SrZnO2 (#152), on the lattice of BaZnO2 by HSE → mean NN distance 2.127 Å, mean bond length between the Sr site and its 4 nearest neighbours 2.575 Å
Mo2PtRh (#65) by HISS → theoretical band gap 0.00 eV
Mg3NiSc4 (#229) by r²SCAN → average DOS within approximately ±0.4 eV of the Fermi level 0.816 states/eV per atom
CuLa2N2 (#139) by r²SCAN → theoretical band gap 0.00 eV
KAsS2 (#164) by DFT-LDA → θ_D from the mean sound velocity 362.4 K
TaW2N3 (#123) by MACE-MPA-0 (machine-learned potential) → cell volume per atom 12.1 Å³ per atom
Pt3O8 (#148) by r²SCAN → cell volume per atom 10.6 Å³ per atom
Zr4CoAg (P4/mmm) by HSE → cell volume per atom 20.2 Å³ per atom
ordered Cd0.4Zn0.6S0.4Se0.6 (#44) by TASK → theoretical lowest direct bandgap 2.464 eV
MgSc3O (#221) by GGA-PBEsol → polycrystalline Poisson's ratio ν (Hill average) 0.207, aggregate compressional wave velocity V_P 7.362 km s⁻¹, speed of sound (shear waves, polycrystal) 4.475 km s⁻¹, θ_D from the mean sound velocity 566.7 K
MgBeGe2P4 (#82), +1% biaxial strain in the (110) plane by GGA-PBEsol → E_strained − E_unstrained 1.923 meV/atom, mean in-plane normal stress in the tension-positive convention 1.567 GPa
AgPbCl3 (Pm) by r²SCAN → cell volume per atom 32.6 Å³ per atom
Ga2Al2BP5 (#160), +1.5% biaxial strain in the (10-10) plane by HSE → theoretical lowest direct bandgap 1.538 eV
BeZnS2 (#115) by HSE06+D3(BJ) → theoretical band gap 4.08 eV
Co2PtNi (I4/mmm), -2% biaxial strain in the (100) plane by GGA-PBEsol → lowest optical phonon frequency at Γ (imaginary shown as negative) 165.6 cm-1
Sc2RuCu2 (#139) by r2SCAN+SOC → formation energy per atom -0.45 eV/atom
ordered In0.5Al0.25Ga0.25Sb0.25As0.75 (#8) by rev-vdW-DF2 → cell volume per atom 27.6 Å³ per atom
La5Ag (#123) by GGA-PBEsol → cell volume per atom 31.0 Å³ per atom
MgBeCu2F8 (#2) by r²SCAN → magnetic moment 0.17 Bohr magnetons per atom
Zn2PtAg (#123) by GGA-PBEsol (remark: without LO-TO splitting) → highest-frequency Γ mode without LO–TO splitting 209 cm-1
Sc4SnN2Se (#187) by r²SCAN → cell volume per atom 16.2 Å³ per atom
Ti2CoP (Amm2) by HSE (remark: doubtful: it includes the strain energy of another functional's geometry) → formation energy per atom -0.73 eV/atom
RbAgPbF6 (P312) by GGA-PBEsol → lowest optical phonon frequency at Γ (imaginary shown as negative) 34.11 cm-1
BaPb2O3 (Imma) by HSE → theoretical lowest direct bandgap 2.229 eV
K3TlIn2I6 (#8) by GGA-PBEsol → low-frequency dielectric constant 10.9
In3Ga2As2Bi3 (#160) by GAM (remark: without LO-TO splitting) → highest-frequency Γ mode without LO–TO splitting 196 cm-1
IrSi (P4/nmm) by PET-OMat-S (machine-learned potential) (remark: without LO-TO splitting) → highest-frequency Γ mode without LO–TO splitting 374 cm-1
Ca2AgZn (#123) by r²SCAN → volumetric mass density 4.256 g/cm^3, mean NN distance 3.178 Å, unit-cell parameter a 5.203 Å, c 3.651 Å, mean bond length between the Zn site and its 8 nearest neighbours 3.178 Å
ordered Y3Sn0.5Si0.5C (#225) by r2SCAN+SOC → average DOS within approximately ±0.2 eV of the Fermi level 0.411 states/eV per atom
Sr5MgSe4S2 (#12) by MVS → m_h* (harmonic average over directions) 0.524 m0
ordered CuGa0.5Al0.5Se2 (#82), +3.6% shear strain between [110] and [001] by r²SCAN (remark: without LO-TO splitting) → highest-frequency Γ mode without LO–TO splitting 354 cm-1
Hf2CrIn (#123), +0.8% uniaxial strain along [100] by r2SCAN+rVV10 → cell volume per atom 18.8 Å³ per atom